We ran DFT-HSE06 on the point defect Au_{Mg} in magnesium sesquicarbide (space group C2/m) (1 in 16) (remark: doubtful: it includes the strain energy of another functional's geometry) and found that its substitutional energy is 3.57 eV.

When the point defect Cu_{Ag} in Ru₆IrAg (space group P4/mmm) (1 in 4) is calculated with DFT-PBEsol, the substitutional energy is -0.78 eV.

We ran AM05 on the point defect Sn_{P} (3-fold site) in BaP₃ (space group C2/m) (1 in 24) (remark: doubtful: it includes the strain energy of another functional's geometry) and found that its substitutional energy is 1.15 eV.

We ran DFT-PBEsol on the point defect Ta_{Fe} in α-iron disilicide (1 in 8) and found that its substitutional energy is 2.73 eV.

When the point defect Al_{B} in lithium tetracyanoborate (space group P4̄3m) (1 in 4) is calculated with DFT-PBEsol, the substitutional energy is 0.43 eV.

We ran DFT-r2SCAN on the point defect Sn_{Al} in ZrRuAl (space group P31m) (1 in 9) and found that its substitutional energy is 0.28 eV.

We ran DFT (LDA) on the point defect Se_{S} (site 8 of 8) in HfZr₂TiS₈ (space group P1) (1 in 16) (remark: doubtful: it includes the strain energy of another functional's geometry) and found that its substitutional energy is 0.57 eV.

We ran r2SCAN+rVV10 on the point defect Zn_{In} (site 2 of 4) in Ni₆CuIn₅ (space group P6̄m2) (1 in 15) and found that its substitutional energy is 0.17 eV.

When the point defect Pb_{As} (4-fold site) in La₂MnIr₄As₃ (space group C222) (1 in 9) is calculated with MS1 (remark: not the ground state; doubtful: it includes the strain energy of another functional's geometry), the substitutional energy is 1.77 eV.

We ran rVV10 on the point defect Ge_{Sb} (next to 3 Ag) in Ba₂AgAuSb₂ (space group P6̄m2) (1 in 8) (remark: doubtful: it includes the strain energy of another functional's geometry) and found that its substitutional energy is 1.14 eV.

We ran DFT-PBEsol on the point defect Zr_{Y} in Y₂Al₃Si₂ (space group C2/m) (1 in 8) and found that its substitutional energy is 0.19 eV.

When the point defect Pb_{Nb} in NbAu₂ (space group P6/mmm) (1 in 9) is calculated with DFT-r2SCAN (remark: doubtful), the substitutional energy is 1.81 eV.

When W substituting for Zr in C15 ZrCr2 (space group Fd-3m) (1 in 8) is calculated with DFT-PBEsol, the substitutional energy is 0.28 eV.

When the point defect Te_{P} (4-fold site) in RbZn₄P₃ (space group R3̄m) (1 in 12) is calculated with DFT-PBEsol, the substitutional energy is 0.13 eV.

When the point defect Ga_{Zn} in Au₃Zn (space group P6̄m2) (1 in 9) is calculated with DFT-PBEsol (remark: doubtful), the substitutional energy is -0.12 eV.

When Ge substituting for N (site 2 of 3) in Ba2VN3 (space group Cmce) (1 in 12) is calculated with DFT-HSE06, the substitutional energy is 3.15 eV.

When the point defect Co_{Ti} (11-fold site) in omega-titanium (1 in 36) is calculated with DFT-HSE06, the substitutional energy is 0.62 eV.

When the point defect O_{C} in HfTaCN (space group P3m1) (1 in 9) is calculated with MACE-MPA-0 (machine-learned potential), the substitutional energy is -2.42 eV.

When Bi substituting for Al (site 2 of 2) in D022 Al3Ti (1/27 substitution) is calculated with DFT-PBEsol, the substitutional energy is 1.18 eV.

We ran DFT-r2SCAN on the point defect La_{Mo} in Mg₂Mo₃O₈ (space group P6₃mc) (1 in 6) (remark: doubtful: the reference from which the result counts may be unsound) and found that its substitutional energy is -0.05 eV.

We ran DFT-HSE06 on the point defect Bi_{Pd} (site 3 of 3) in tetragonal palladium sulfide (1 in 16) (remark: doubtful: it includes the strain energy of another functional's geometry) and found that its substitutional energy is 1.46 eV.

We ran rVV10 on Ta substituting for Ti in ZrTiSnS6 (space group P3m1) (1 in 4) and found that its substitutional energy is 0.78 eV.

When the point defect Mo_{Ta} (site 2 of 2) in ordered Ta₀.₅Nb₀.₅P (space group C2) (1 in 9) is calculated with DFT-r2SCAN, the substitutional energy is 0.66 eV.

We ran MACE-MPA-0+D3(BJ) (machine-learned potential) on the point defect S_{As} (site 3 of 5) in In₃Al₃PAs₅ (space group Pm) (1 in 10) and found that its substitutional energy is -0.83 eV.